HSE run on diamond cubic Si (space group Fd-3m), interstitial Nb, charge +1, spin 1, about C3v symmetry, nucleus: Si with 4 Si at 2.33 to 2.44 Å and 1 Nb at 2.49 Å, 2.49 Å from the atom with the most spin, mean of 3 alike (remark: sensitive to the k-mesh; the isotropic part lacks core polarization) finished: isotropic HFCC of ²⁹Si = 16.1 MHz, anisotropic ²⁹Si hyperfine constant b (A∥ = a + 2b) = 0.81 MHz